Formula	Case	Functional	Remark	Ionization energy shift with respect to the bare film (referenced to the bulk band edge, average of both faces) [eV]
free-standing (011) slab of monoclinic (P21/c) Hf₀.₅Zr₀.₅O₂ with 8 cation layers	Hf and Zr in alternate planes, with 1 NH3 taken up on each face per 38 Å² cell	one-shot HSE06 on r2SCAN+rVV10 orbitals and geometries	not checked against measurements; sensitive to the arrangement of H	-0.17